hexagonal Ba3O9Sb2Zn (P6_3/mmc) by HSEsol → computed bandgap energy 4.4 eV
zinc-blende CdTe (F-43m) by PBE+D3 → computed bandgap energy 0.7 eV; vs expt.: band gap = 1.44 eV (β, 300 K)